Computed values

Compound  Symmetry  System  Theory  Remark  Result
K₂BaW₂O₈  R3̄m  -  DFT-HSE06  -  highest zone-center phonon frequency of the computed cell 972.2 cm-1
RaCaSeTe  R3m  -  DFT-PBEsol  -  highest zone-center phonon frequency of the computed cell 188.2 cm-1
Mg₂NiO₃  Immm  -1.5% uniaxial strain along [100], other dimensions held  DFT-PBEsol  -  highest zone-center phonon frequency of the computed cell 551.8 cm-1; maximum atom-resolved spin moment 1.447 Bohr magnetons; strain energy E_s 2.203 meV atom⁻¹; longitudinal stress in uniaxial tension (+) or compression (−) -5.235 GPa
CoRhAg₂Te₈  C2/m  -  SevenNet-0 (machine-learned potential)  -  highest zone-center phonon frequency of the computed cell 187.3 cm-1; energy relative to the composition-weighted average of RhAgTe₄ and CoAgTe₄ in their P2/m forms -1.709 meV atom⁻¹
Sc3Bi2S  C2/m  -  SevenNet-l3i5 (machine-learned potential)  -  highest zone-center phonon frequency of the computed cell 358.1 cm-1
Ca2Ti2SnSiO10  C2  -  DFT-HSE06  -  highest zone-center phonon frequency of the computed cell 942.2 cm-1
antiperovskite La₃InC  -  -  SevenNet-0 (machine-learned potential)  -  highest zone-center phonon frequency of the computed cell 336.8 cm-1
RbAuC2  P42/mmc  -  DFT-PBEsol  -  highest zone-center phonon frequency of the computed cell 2001 cm-1
ScIn₃N₄  P4̄3m  -  DFT-PBEsol  -  highest zone-center phonon frequency of the computed cell 609.1 cm-1; energy relative to the composition-weighted average of InN and ScN in their F4̄3m forms 9.439 meV atom⁻¹
CuCrO₂  Cmcm  at 6 GPa  MACE-MPA-0+D3(BJ) (machine-learned potential)  doubtful: it relaxed to a cell whose proportions differ from the given one's by over 8%  highest zone-center phonon frequency of the computed cell 684.0 cm-1
BaCaAg₂P₂  P3̄m1  -  DFT-PBEsol  -  highest zone-center phonon frequency of the computed cell 292.2 cm-1
Sc₃Co₂Sn  P4/mmm  -  SevenNet-0 (machine-learned potential)  -  highest zone-center phonon frequency of the computed cell 247.2 cm-1
InAlGa₂P₄  Pmm2  -  DFT-r2SCAN  -  highest zone-center phonon frequency of the computed cell 447.0 cm-1; energy relative to the composition-weighted average of InGa₃P₄ and InAl₃P₄ in their Pmm2 forms 3.458 meV atom⁻¹
PtSe  P4₂/mmc  -  DFT-r2SCAN  -  highest zone-center phonon frequency of the computed cell 286.1 cm-1
GaOCl  Pmmn  -  MACE-MPA-0+D3(BJ) (machine-learned potential)  -  highest zone-center phonon frequency of the computed cell 652.9 cm-1
Mg₂Cu₂AsP  Imma  -  DFT-r2SCAN  -  highest zone-center phonon frequency of the computed cell 312.8 cm-1; energy relative to the composition-weighted average of MgCuAs and MgCuP in their P4/nmm forms 4.667 meV atom⁻¹